Simulation summary

compound, symmetry, theory, result
CoRhAl2, P4/mmm, r2SCAN, density of electronic states at ε_F 0.22 per eV per atom
Ba₃S₄Br₂, C2/c, r²SCAN+rVV10, principal component of the electric field gradient at the bromine site -4.21 ×10²¹ V/m²; quadrupole asymmetry parameter for bromine 0.67; magnitude of C_Q(Br) 31.4 MHz; frequency of the uppermost Br NQR line 16.8 MHz
SbOF, Pnma, r²SCAN+rVV10, "m*_DOS,h 5.3 mₑ; effective density of states for holes at T = 300 K 3e+20 cm^-3; energy separation ΔE to the next valence band 0.16 eV"
C12H32Cl2MgN4O6, P-1, r²SCAN+rVV10, B_0 14 GPa
Ba2SrRe2N6, C2/m, r²SCAN shifted to the HSE06 gap, direct absorption onset at α = 1 μm⁻¹ 3.10 eV; theoretical offset of the absorption onset above the band gap 0.27 eV; direct absorption onset at α = 10 μm⁻¹ 3.74 eV; α_direct at λ = 589 nm 0.00 per μm; maximum theoretical PV efficiency for a 0.5-micrometer-thick absorber (direct absorption only) 3.1 %
Ca2Rh3Si5, C2/c, r2SCAN, B_0 135 GPa
PuBa₆O₈, Fm3̄m, r²SCAN+U, principal component of the electric field gradient at the barium site 14.4 ×10²¹ V/m²; quadrupole asymmetry parameter for barium 0.70; magnitude of C_Q(Ba) 81.9 MHz; frequency of the uppermost Ba NQR line 44.2 MHz
Co₆Ti₂C, Fm3̄m, r2SCAN, logarithmic derivative of the magnetic moment with respect to volume 1.88; hydrostatic bulk modulus 243 GPa